Calculated properties

SevenNet-0 (machine-learned potential) run on intermetallic TaMnCoAl [F-43m] finished: bulk modulus = 196 GPa
PET-OMat-S (machine-learned potential) run on intermetallic PtPdNi2 [R3m] finished: bulk modulus = 198 GPa